DFT results

Q: What does DD-r²SCAN give for Sn(Hf)–Ta(Hf) in baddeleyite-type hafnia (net spin 0 μB at charge -1 and 1 μB at charge -2, in a metastable form at charge -1) (remark: such values missed their lab check)?
A: The vertical emission energy for recombination of a conduction band electron with the defect in charge state -1 is 0.33 eV and the vertical photoionization energy for electron emission from charge state -2 is 2.17 eV.

Q: What does RPBE give for a near-interface N dangling bond back-bonded to two Al and one Ga for SiO2 on polar Al0.25Ga0.75N faces (0.8 Å into the Al0.25Ga0.75N from interface 2, the N face, (000-1), of Al0.25Ga0.75N against SiO2, total charge 0, reaction: N-H → bare N + H on a nearby anion) (remark: one path at one site in one model; the end is hardly a minimum; no saddle lies above both ends; not checked against measurements)?
A: The barrier height for the reverse reaction is 0.00 eV.

Task: estimate the RPBE//r²SCAN+rVV10 result for the etch step (*Ge)2(*GeH)Ge(SH) + H2O(g) → (*Ge)2Ge(OH)(SH) + *GeH2 (H2O breaking the Ge-Ge dimer bond) on Ge(100)-(2×1), with one SH and one H on each dimer, and every SH on the same side of the row (at a site where one Ge atom starts bonded to S at 2.26, Ge at 2.45, Ge at 2.46, Ge at 2.50 Å, 1.28 nm² cell) (remark: not checked against measurements).
Answer: adsorption energy of the reactant in the initial state, negative when bound -0.07 eV and E(product) − E(separated reactants) 0.67 eV

Q: What does transition-state theory on rev-vdW-DF2//r²SCAN+rVV10 give for the etch step (*N)2(*NH)SiF + H2O(g) → (*N)2SiF(OH)···*NH2 (H2O adding across the Si-N back bond (to *NH)) on amorphous Si3N4 surface with 4.3 F/nm² and 4.3 NH/nm² (at the Si that starts bonded to F at 1.59, N at 1.69, N at 1.80 and N at 1.84 Å, 1.16 nm² cell) (remark: r2SCAN+rVV10 missed its lab check on barriers; its edge-sharing tetrahedra may be unusually reactive; one patch of a glass that a learned potential made; one site of one small amorphous model; the surface is metastable, as it has a lower form)?
A: The log10 of the elementary-step rate per free surface site in s⁻¹ from the gas at p = 1 Torr and T = 25 °C is -20.0, the log10 of the elementary-step rate per free surface site in s⁻¹ from the gas at p = 1 Torr and T = 250 °C is -10.7, the log10 of the elementary-step rate per free surface site in s⁻¹ from the gas at p = 1 Torr and T = 600 °C is -5.7, the common logarithm of the rate coefficient in s⁻¹ for crossing the barrier from the adsorbed state at 25 °C is -18.2, the common logarithm of the rate coefficient in s⁻¹ for crossing the barrier from the adsorbed state at 250 °C is -5.2 and the common logarithm of the rate coefficient in s⁻¹ for crossing the barrier from the adsorbed state at 600 °C is 1.6.

Q: What does DD-PBE0 on HSE06 geometries give for Tc on Ga's site in wurtzite GaN (P63mc) (charge +2, spin 1, about C3v symmetry, nucleus: Tc with 4 N at 1.90 to 1.92 Å, part of the defect and with the most spin) (remark: transition-metal guests' couplings missed their lab check; the orbital term is left out, and may be large)?
A: The isotropic ⁹⁹Tc hyperfine coupling a is -250 MHz and the technetium-99 anisotropic hyperfine coupling b (A∥ = a + 2b) is 10.3 MHz.

Task: estimate the rev-vdW-DF2 result for HCOO on ruthenium(0001) with a chd precoverage of 1.3 per nm² (1.59 nm² cell, chd: 1,3-cyclohexadiene) (remark: the search may have missed a lower arrangement of the layer).
Answer: shortest O-Ru distance (adsorbate O, surface Ru) 2.13 angstrom, maximum O-C bond length within the adsorbate 1.27 angstrom and length of the C–H bond in the adsorbed state 1.11 angstrom

Task: estimate the r²SCAN+rVV10 result for one N2 molecule in Y2Si2O7 (amorphous) (at one cell's lowest site, centred 2.47 Å from the nearest atom of the undisturbed glass, closest contact N to O 2.54 Å, at rest) (remark: a learned potential made the glass).
Answer: highest harmonic normal-mode frequency of the gas species with the glass network fixed 2470 cm-1, rigid-host harmonic frequency ω of guest mode 2 (in descending order of frequency) 270 cm-1, 3rd highest harmonic frequency from the guest-only partial Hessian 240 cm-1, ω_harm of the guest (4th highest mode, fixed host) 220 cm-1, ω_harm of the guest (5th highest mode, fixed host) 180 cm-1 and ω_harm of the guest (6th highest mode, fixed host) 150 cm-1

Q: What does r²SCAN+rVV10 on r²SCAN geometries give for an extra Ni atom in fluorosilicate glass (SiOF) with 7% F (charge +1, Fermi level at mid-gap, mean over cells' lowest sites) (remark: not checked against measurements; the glass is a bond-switching model)?
A: The solution energy relative to bulk Ni is 2.50 eV and the solution energy relative to an isolated Ni atom is -2.35 eV.

Q: What does r²SCAN give for an O atom (bonded to 1 In and 3 Zn; 2.73 Å from the defect) (the higher in coupling of 2 such) at interstitial H (charge -1; as H on metal; nearest metals Zn at 1.6 Å, Zn at 1.9 Å, Zn at 2.1 Å, Zn at 3.0 Å and Zn at 3.1 Å) in indium zinc oxide (amorphous, 1 In per 5 Zn) (remark: such values missed their lab check; a learned potential made the glass; usually not the lowest form at this charge)?
A: The ¹⁷O quadrupolar coupling constant C_Q is 3.21 MHz and the asymmetry parameter η of the electric field gradient tensor is 0.45.

Task: estimate the r²SCAN result for an O atom (bonded to 1 In, 1 Ga and 1 Zn; 3.03 Å from the defect) at an O vacancy holding one H (charge +1; as H on metal; the missing O was bonded to 1 In and 2 Ga; nearest metals Ga at 1.6 Å, Ga at 2.8 Å, In at 2.8 Å, In at 2.9 Å and Zn at 3.2 Å) in amorphous In-Ga-Zn oxide (In:Ga:Zn = 1:2:1) (remark: such values missed their lab check; a learned potential made the glass).
Answer: ¹⁷O quadrupolar coupling constant C_Q 5.28 MHz and asymmetry parameter η of the electric field gradient tensor 0.57

Q: What does r²SCAN give for an O atom (bonded to 2 In, 1 Ga and 1 Zn; 2.85 Å from the defect) at an O vacancy with two H 3.6 and 3.9 Å away (charge +2; as one H on metal and a hydroxyl; the missing O was bonded to 1 In and 3 Zn; the metals nearest to the vacant site are Zn at 1.7 Å, Zn at 2.2 Å, Zn at 2.2 Å, In at 2.5 Å and Zn at 3.0 Å) in amorphous In-Ga-Zn oxide (In:Ga:Zn = 2:1:3) (remark: not checked against measurements; a learned potential made the glass; without the cell's charged background, about 0.2 eV higher per unit of positive charge; with the core hole its sign may differ)?
A: The initial-state O 1s binding energy relative to the average for oxygen in the defect-free film is 0.69 eV and the change in the atom's initial-state O 1s binding energy on introducing the defect is -0.09 eV.

Task: estimate the r²SCAN+rVV10 on rev-vdW-DF2 geometries result for an ordered monolayer of the carboxylic acid C7HF5O2 (R-COOH → RCOO* + ½ H2, R = pentafluorophenyl) on unmodified NiAl (110) surface (3.46 molecules per nm², 2 per cell) (remark: not checked against measurements).
Answer: SAM formation energy per molecule vs the unfunctionalized surface and gas-phase precursor (negative if exothermic) -1.98 eV and WF of the uncoated surface 4.88 eV

Task: estimate the PBEsol on rescaled r²SCAN geometries result for a free-standing 3.03 nm thick (0001) film of TaN (P-6m2) (21 atomic layers, both faces Ta-terminated, 300 K, current along [1-100]) (remark: not checked against measurements; functionals differ widely on its moments).
Answer: ballistic electrical conductance per unit transverse length 9.55 G₀/nm, Sharvin conductance per unit area 0.245 ×10¹⁵ S/m², specific ballistic conductance (G/A) divided by its bulk value 5.29 and conductivity relative to bulk at the same constant relaxation time 4.89

Q: What does TASK on r²SCAN geometries give for the F-43m BAs host with selenium incorporated at 1.56% of the arsenic lattice positions (5.7×10²⁰ cm⁻³) (periodic array of neutral dopants, at the undoped r2SCAN lattice, no spin-orbit coupling) (remark: the same calculation in HSE06 missed its lab check)?
A: The optical effective mass for the same electron doping modeled by a rigid Fermi-level shift in the undoped host is 0.312 m0 and the unscreened plasma energy of the undoped host in the rigid-band approximation at the same electron concentration is 1.59 eV.

Task: estimate the RPBE on rescaled r²SCAN geometries result for a suspended (100)-oriented film, 0.69 nm in thickness, of niobium arsenide (No. 109) (4 atomic layers, with 2.4 O atoms/nm² adsorbed in an ordered layer on the top face, 300 K, current along [001]) (remark: not checked against measurements; a slightly lower magnetic state may exist).
Answer: width-normalised ballistic conductance for a chemical potential shift of -0.2 eV 1.12 G₀/nm, width-normalised ballistic conductance for a chemical potential shift of -0.1 eV 0.986 G₀/nm, width-normalised ballistic conductance for a chemical potential shift of +0.1 eV 1.37 G₀/nm and width-normalised ballistic conductance for a chemical potential shift of +0.2 eV 1.77 G₀/nm

Task: estimate the r²SCAN result for a Ga atom (bonded to 4 O; 3.82 Å from the defect) at an O vacancy with one H 3.6 Å away (charge -1; as H on metal; the missing O was bonded to 1 Ga and 3 Zn; the metals nearest to the vacant site are Zn at 1.2 Å, Ga at 1.6 Å, Zn at 2.4 Å, Ga at 3.0 Å and Ga at 3.5 Å) in amorphous mixed oxide of indium, gallium and zinc in the atomic proportions 1:3:2 (remark: such values missed their lab check; a learned potential made the glass; metals trap two of the electrons, and in HSE06 such forms are almost never as stable as charge +1; the sign means little, as η is near 1).
Answer: C_Q(⁷¹Ga) -14.2 MHz and asymmetry parameter η of the electric field gradient tensor 0.98

Task: estimate the rev-vdW-DF2 result for atomic Br adsorbed on Si-terminated Mo3Si(110) precovered with 17.7 Si per nm² (1.35 nm² cell) (remark: this method missed its lab check on clean surfaces; the search may have missed a lower arrangement of the layer).
Answer: E_ads (negative if bound) -3.06 eV and weakening of adsorption relative to the clean surface (positive if weaker) -0.12 eV

Task: estimate the RPBE//r²SCAN+rVV10 result for the etch step CCl4(g) → CCl3 (on 2 Ti) + Cl (on 1 Ti), where the CCl3 is held only through its Cl, with no bond from its C to the surface (CCl4 breaking its C-Cl bond) on bare (100) facet of TiC (1.21 nm² cell) (remark: not checked against measurements).
Answer: energy barrier from the adsorbed state 0.40 eV, ETS − E_separated reactants 0.72 eV, energy barrier for the back reaction 0.07 eV and overall barrier (largest rise from any state to a later one) 0.72 eV

Q: What does transition-state theory on RPBE with r²SCAN+rVV10's prefactor give for a single Fe adatom at a close-packed step of Mo(110) (remark: the same calculation in r2SCAN+rVV10 missed its lab check on barriers)?
A: The ledge-diffusion hop rate per path along the step bottom at 25 °C is 67000 s⁻¹, the ledge-diffusion hop rate per path along the step bottom at 100 °C is 2.3e+06 s⁻¹, the ledge-diffusion hop rate per path along the step bottom at 250 °C is 1.3e+08 s⁻¹ and the ledge-diffusion hop rate per path along the step bottom at 400 °C is 1.2e+09 s⁻¹.

Q: What does TASK give for Si interstitial defect near the interface between SiO2 and the underlying Si3N4 (6.6 Å into the amorphous Si3N4 from interface 2, bonded to 4 N at charge +4, bonded to 1 H + 2 N + 1 Si at charge -2) (remark: one site in one model; its rebonding leaves an atom further out short of a bond; the defect moves or rebonds away from this site; not converged with the cell's size; the same calculation in HSE06 missed its lab check)?
A: The effective U for charge state +2 is 1.95 eV and the effective U for charge state +1 is -0.18 eV.

Task: estimate the HSE result for Fe(Ge) in argutite (germania) (charge -1, spin 5/2, about D2h symmetry, nucleus: Ge with 6 O at 1.85 to 1.93 Å, 3.42 Å from the atom with the most spin, mean of 4 alike) (remark: the isotropic part lacks core polarization).
Answer: germanium-73 hyperfine tensor eigenvalue closest to zero -0.56 MHz, ⁷³Ge A-tensor principal component (second largest in magnitude) -0.61 MHz and largest-magnitude principal value of the ⁷³Ge hyperfine tensor -0.87 MHz

Task: estimate the HSE result for Cd(Sb) in stibnite antimony sulfide (No. 62) (on the 4c site with 6 S neighbours at a mean 2.84 Å, with the pure elements as reservoirs) (remark: not checked against measurements).
Answer: defect formation energy with EF halfway between the VBM and CBM -0.50 eV, defect charge state q (EF at midgap) -1 e, defect formation energy ΔHD,q (q = +1, EF = EV) -0.59 eV and defect formation energy ΔHD,q (q = -1, EF = EV) 0.42 eV

Task: estimate the r²SCAN molecular dynamics result for one impact of a neutral 50 eV Ar atom on rearranged form of amorphous SiO2 with F (incident along the normal, on a line that passes 0.56 Å from F 1.4 Å below the top and 0.92 Å from Si 2.3 Å below the top, slab at 0 K, at the moment of the greatest force on the projectile) (remark: one trajectory, not a mean; a learned potential made the glass).
Answer: force on the incident particle 42.6 eV/Å, distance from the impinging particle to its closest fluorine neighbor 1.41 angstrom and kinetic energy of the projectile 26.55 eV

Q: What does optB88-vdW on rev-vdW-DF2 geometries give for an ordered monolayer of the phosphonic acid C11H23O3P (R-PO(OH)2 → RPO3H* + ½ H2, R = undec-10-enyl) on bare Ir(111) substrate (4.49 molecules per nm², 2 per cell) (remark: not checked against measurements; a thicker slab probably binds a little more strongly)?
A: The SAM formation energy per molecule vs the unfunctionalized surface and gas-phase precursor (negative if exothermic) is -2.50 eV.